At the r²SCAN+rVV10 level, Ge4Si [I41/a] shows an average electron effective mass of 0.21 m₀.

At the DFT-r2SCAN level, beta-Mg2P2O7 [C2/m, No. 12] shows an average electron effective mass of 0.48 m₀.

According to r²SCAN+rVV10, InSiHS [P-3m1, No. 164] has an average electron effective mass of 0.38 m₀.

According to DFT-r2SCAN, Al2SnS4 [I422] has an average electron effective mass of 0.31 m₀.

According to DFT-r2SCAN, Tl2FeIF4 [Amm2, No. 38] (remark: or more) has an average electron effective mass of 50.00 m₀.

According to DFT-r2SCAN, K3HTe [Pm-3m] has an average electron effective mass of 0.49 m₀.

At the DFT-r2SCAN level, MgSn(BO3)2 [R-3] shows an average electron effective mass of 0.72 m₀.

At the r²SCAN+rVV10 level, tetragonal LaBiOS2 shows an average electron effective mass of 0.21 m₀.

According to DFT-r2SCAN, CuFeSe2 [I-42d] has an average electron effective mass of 1.88 m₀.

According to r²SCAN+rVV10, Ga3Te4Cl [Cm, No. 8] has an average electron effective mass of 0.30 m₀.

At the r²SCAN+rVV10 level, Au3TeI [P21/m, No. 11] shows an average electron effective mass of 0.08 m₀.

According to DFT-r2SCAN, Cs2TlSbCl6 [Fm-3m, No. 225] has an average electron effective mass of 0.38 m₀.

At the r²SCAN+rVV10 level, ZrTe2Br2 [C2/m, No. 12] shows an average electron effective mass of 0.32 m₀.

According to DFT-r2SCAN, MgGeTeO6 [P312, No. 149] has an average electron effective mass of 0.39 m₀.

At the DFT-r2SCAN level, the potassium iron selenide KFeSe2 [C2/m, No. 12] shows an average electron effective mass of 4.86 m₀.

At the DFT-r2SCAN level, the calcium copper oxide CaCu2O2 [I41/amd, No. 141] shows an average electron effective mass of 0.27 m₀.